Task: estimate the DFT-r2SCAN result for Fr2NaAlF6 (space group R-3m).
Answer: mean Bader charge (Fr) 0.94 e, mean Bader charge (Na) 0.91 e, mean Bader charge (Al) 2.63 e and mean Bader charge (F) -0.90 e

Task: estimate the DFT-r2SCAN result for Sc₄ZrRh₅ (space group No. 123).
Answer: mean Bader basin volume (Sc) 10.2 Å³, mean Bader basin volume (Zr) 13.0 Å³ and mean Bader basin volume (Rh) 22.9 Å³

Q: What does r2SCAN+rVV10 give for bismuth tribromide (space group No. 12)?
A: The electron mass within layers is 0.52 m_e, the electron density of states mass is 0.91 m_e, the effective density of conduction states at 300 K is 2.2e+19 per cm³, the distance to the next conduction band is 0.59 eV, the hole mass is 2.0 m_e and the hole mass within layers is 2.4 m_e.

Task: estimate the r2SCAN+rVV10 result for Cs3K2P4 (space group C2/m).
Answer: volume 33 Å³ per atom

Task: estimate the DFT-r2SCAN result for rubidium bismuth molybdate (space group No. 14).
Answer: nearest neighbours (Mo–O) 1.71 Å, nearest neighbours (Bi–O) 2.26 Å and nearest neighbours (Rb–O) 2.83 Å

Task: estimate the DFT-r2SCAN result for Ti5VN6 (space group C2/m).
Answer: log moment slope with log volume 2.39 and hydrostatic bulk modulus 285 GPa

Task: estimate the r2SCAN+rVV10 result for Bi3Te2Cl10 (space group P-1).
Answer: formation energy -1.0 eV per atom

Q: What does r2SCAN+U give for Sr₂HfMoO₆ (space group No. 14)?
A: The formation energy is -3.2 eV per atom.

Task: estimate the DFT-r2SCAN result for IrZnIn (space group Pmmm).
Answer: quadrupole coupling size (In) 650 MHz and highest NQR line (In) 106 MHz

Q: What does DFT-r2SCAN give for ScTa₂Fe₉ (space group No. 166)?
A: The site moments (Sc) is -0.42 μB and the site moments (Ta) is -0.64 μB.

Task: estimate the r2SCAN+rVV10 result for SrLaCuTe₂Se (space group No. 63).
Answer: shear modulus 25.0 GPa, Young's modulus 63.5 GPa, Poisson ratio 0.27, density 5.93 g/cm³, hydrostatic bulk modulus 46.0 GPa and universal anisotropy index 0.36

Task: estimate the r2SCAN+rVV10 result for In₂TiTa₂Se₆ (space group No. 12).
Answer: resistivity times mean free path along worst axis 90.4 ×10⁻¹⁶ Ω m²

Task: estimate the DFT-r2SCAN result for Pt9Si2Sb (space group P4/mmm).
Answer: computed band gap with spin-orbit coupling 0.00 eV

Task: estimate the r2SCAN+U result for MgNi2O3(O2) (space group Cmcm).
Answer: mean Bader basin volume (Mg) 4.8 Å³, mean Bader basin volume (Ni) 9.8 Å³ and mean Bader basin volume (O) 15.0 Å³

Q: What does DFT-r2SCAN give for MoCrRh₆ (space group No. 123)?
A: The formation energy is -0.2 eV per atom.

Task: estimate the r2SCAN+rVV10 result for Ba₆Bi₂NS (space group No. 225).
Answer: electrons per atom (filled shells, Ba 5p) 6.0, band centre from the Fermi level (filled shells, Ba 5p) -14.72 eV, electrons per atom (filled shells, Bi 6s) 1.9, band centre from the Fermi level (filled shells, Bi 6s) -10.78 eV, electrons per atom (filled shells, Bi 6p) 4.7 and band centre from the Fermi level (filled shells, Bi 6p) -2.28 eV

Q: What does DFT-r2SCAN give for SrCu3Au2 (space group P6/mmm)?
A: The colour CIELAB (L*) is 81, the colour CIELAB (a*) is 0.00, the colour CIELAB (b*) is 7 and the colour CIELAB (C*) is 7.

Q: What does DFT-r2SCAN give for V₅Cr₄Co (space group No. 123)?
A: The field gradient Vzz (Co) is -1.90 ×10²¹ V/m², the field gradient's asymmetry (Co) is 0.00, the quadrupole coupling size (Co) is 19.3 MHz and the highest NQR line (Co) is 4.13 MHz.

Task: estimate the DFT-r2SCAN result for CrFePd₆ (space group No. 123).
Answer: states at the Fermi level 0.93 per eV per atom

Task: estimate the r2SCAN+rVV10 result for CrSiTe3 (space group R-3).
Answer: field gradient Vzz (Te) 36.2 ×10²¹ V/m² and field gradient's asymmetry (Te) 0.31

Task: estimate the DFT-r2SCAN result for SnTe₃O₈ (space group No. 206).
Answer: bulk over shear modulus 0.86, longitudinal sound speed 3.78 km/s, transverse sound speed 2.56 km/s, mean sound speed 2.79 km/s, Debye temperature 338 K and minimum lattice thermal conductivity 0.82 W/(m K)

Q: What does DFT-r2SCAN give for LaAu₅ (space group No. 191)?
A: The resistivity times mean free path along worst axis is 25.2 ×10⁻¹⁶ Ω m².

Task: estimate the r2SCAN+U result for FeCr₃(PO₄)₆ (space group No. 1).
Answer: electrons per atom (filled shells, Fe 3d) 5.6, band centre from the Fermi level (filled shells, Fe 3d) -5.92 eV, electrons per atom (filled shells, Cr 3d) 3.9, band centre from the Fermi level (filled shells, Cr 3d) -3.83 eV, electrons per atom (filled shells, P 3p) 1.0 and band centre from the Fermi level (filled shells, P 3p) -5.39 eV

Q: What does DFT-HSE06 give for LaYH₂I₄ (space group No. 187)?
A: The computed least direct gap is 3.69 eV, the computed band gap with spin-orbit coupling is 3.47 eV and the computed least direct gap with spin-orbit coupling is 3.55 eV.

Q: What does r2SCAN+U give for Na2Co3Cl8 (space group R-3m)?
A: The hole mass (in the ab plane) is 2.1 m_e.

Task: estimate the DFT-r2SCAN result for RbTlSbF₅ (space group No. 63).
Answer: field gradient Vzz (Rb) -2.50 ×10²¹ V/m², field gradient's asymmetry (Rb) 0.21, quadrupole coupling size (Rb) 8.07 MHz, highest NQR line (Rb) 4.06 MHz, field gradient Vzz (Tl) 1.26 ×10²¹ V/m² and field gradient's asymmetry (Tl) 0.51

Q: What does DFT-r2SCAN give for BaCe₂CuS₅ (space group No. 140)?
A: The nearest neighbours (Cu–S) is 2.28 Å, the nearest neighbours (Ce–S) is 2.75 Å and the nearest neighbours (Ba–S) is 3.35 Å.

Q: What does DFT-r2SCAN give for Ta₂VFe₃ (space group No. 194)?
A: The formation energy is -0.1 eV per atom.

Task: estimate the DFT-HSE06 result for Pd₂HfF₈ (space group No. 12).
Answer: computed band gap 4.0 eV

Q: What does r2SCAN+rVV10 give for KHCl₂ (space group No. 140)?
A: The gap slope with pressure is 214 meV/GPa, the computed gap slope with log volume is -3.88 eV, the computed least direct gap slope with log volume is -3.83 eV and the hydrostatic bulk modulus is 18.1 GPa.

Q: What does DFT-r2SCAN give for CaPd₆In₅ (space group No. 65)?
A: The shear modulus is 35.1 GPa, the Young's modulus is 95.6 GPa, the Poisson ratio is 0.36, the density is 9.65 g/cm³, the hydrostatic bulk modulus is 114 GPa and the universal anisotropy index is 1.4.

Task: estimate the r2SCAN+rVV10 result for CsNiUSe3 (space group Cmcm).
Answer: electrons per atom (filled shells, Cs 5p) 6.0, band centre from the Fermi level (filled shells, Cs 5p) -9.01 eV, electrons per atom (filled shells, Ni 3d) 8.8, band centre from the Fermi level (filled shells, Ni 3d) -1.68 eV, electrons per atom (filled shells, U 6d) 2.6 and electrons per atom (filled shells, U 5f) 3.0